Computed values

According to r2SCAN on HSE06 geometries, F on O's site next to In on Hf's site in monoclinic HfO2 (P21/c) (charge +1, spin 1/2, on the O site with 3 Hf at a mean 2.08 Å, about C1 symmetry, nucleus: F with 2 Hf at 2.13 to 2.15 Å and 1 In at 2.38 Å, part of the defect, 2.8 Å from the atom with the most spin) (remark: in a test radical the isotropic part was over 25% off the all-electron value) has an isotropic ¹⁹F hyperfine coupling a of -2.97 MHz and an axial ¹⁹F hyperfine coupling b (A∥ = a + 2b) of 4.51 MHz.
According to PBEsol on HSE06 geometries, a defect pair of an interstitial fluorine atom and gallium-site germanium in wurtzite GaN (#186) (charge +1, spin 1/2, about C1 symmetry, nucleus: F with 1 Ga at 1.87 Å, part of the defect, 2.15 Å from the atom with the most spin) (remark: this charge is never the stable one; in a test radical the isotropic part was over 25% off the all-electron value) has an isotropic ¹⁹F hyperfine coupling a of 262 MHz and an axial ¹⁹F hyperfine coupling b (A∥ = a + 2b) of 150 MHz.
At the PBEsol on HSE06 geometries level, a defect pair of hafnium-site tantalum and oxygen-site fluorine in ordered Hf₀.₅Zr₀.₅O₂ (#7) (polar orthorhombic phase, Hf and Zr in alternate (001) planes, charge -1, spin 1/2, on the O site with 2 Hf and 2 Zr at a mean 2.19 Å, about C1 symmetry, nucleus: F with 2 Zr at 2.16 to 2.33 Å, 1 Hf at 2.21 Å and 1 O at 2.47 Å, part of the defect, 3.08 Å from the atom with the most spin) (remark: this charge is never the stable one; in a test radical the isotropic part was over 25% off the all-electron value) shows an isotropic ¹⁹F hyperfine coupling a of 15.4 MHz and an axial ¹⁹F hyperfine coupling b (A∥ = a + 2b) of 3.04 MHz.
According to DD-PBE0 on HSE06 geometries, a defect pair of aluminum-site magnesium and oxygen-site fluorine in alpha-Al₂O₃ (charge +1, spin 1/2, about C1 symmetry, nucleus: F with 2 Al at 1.88 to 2.06 Å and 1 Mg at 1.93 Å, part of the defect, 4.11 Å from the atom with the most spin) (remark: HSE06, which gave the structure, may spread the hole too far) has an isotropic ¹⁹F hyperfine coupling a of -0.36 MHz, an axial ¹⁹F hyperfine coupling b (A∥ = a + 2b) of 0.92 MHz and a net spin on the atom (in its Voronoi cell) of 0.000 electrons.